Calculated properties

## KAgSb$_2$S$_4$ [C2]
r2SCANh results
calculated band-gap energy: 1.66 eV

## GaAlN$_2$ (gallium aluminum nitride) [P3m1], neutral nitrogen self-interstitial, 48 atoms per supercell
PBEsol results
maximum displacement of a host atom from its unrelaxed position: 0.703 Å

## Cd$_2$Zn$_2$SSe$_3$ [Pm], neutral sulfur antisite on the selenium site (site 3 of 3), 32 atoms per supercell
r2SCAN results
mean outward relaxation of the nearest neighbours around the defect: -0.089 Å
maximum displacement of a host atom from its unrelaxed position: 0.092 Å

## pseudobrookite-type MgTi$_2$O$_5$(001) surface, film thickness 4.9 Å
PBE results
valence band maximum below the vacuum level: 5.95 eV

## TiAs2 [Pnnm], (010) surface, 9.8 Å film
r2SCAN results
work function Φ: 4.79 eV

## γ''-FeN(110) surface, film thickness 10.5 Å
PET-OMat-S (machine-learned potential) results
γ$_{surf}$: 1.36 J/m2

## PtTe2 [P-3m1], As substituting for Te, 1 in 18
PBEsol results
energy of substitution: 0.24 eV

## K4Se5S [Cm]
PBEsol results
compression modulus: 18 GPa

## D019 YAl$_3$ [P6$_3$/mmc], aluminum-site tin, sublattice concentration 1/18
PBEsol results
energy of substitution: 0.00 eV

## Ta2WMo [C2/m], Bi substituting for W, 20% Bi
vdW-DF results
D(E) averaged from about 0.4 eV below to about 0.4 eV above E$_F$: 0.700 states/eV per atom

## PbHgS2 [R3m], (11-20) surface, 4.1 Å film
HSE06@PBE results
calculated band-gap energy: 2.73 eV

## In$_2$GaAsSb$_2$ [P3m1], antimony-site tin (next to 1 Ga and 3 In), sublattice concentration 1/8
PBEsol results
energy of substitution: 0.54 eV